formula & system & method & remark & stable charge across the gap of amorphous HfO2 [e] \\
\hline
yttrium substituting for hafnium near the interface of amorphous HfO$_{2}$ on amorphous SiO$_{2}$ & at a depth of 0.1 Å in amorphous HfO$_{2}$ from interface 2, 7-fold coordinated by O & HSE06 & one site in one model; shallow levels aren't counted & -1 \\